With PBEsol, we obtain for LiAgPb2Te2F2 [P-4m2] an energy of mixing ΔE_mix (reference states: AgPbTeF and LiPbTeF, both in space group P4/nmm) of -7.558 meV per atom.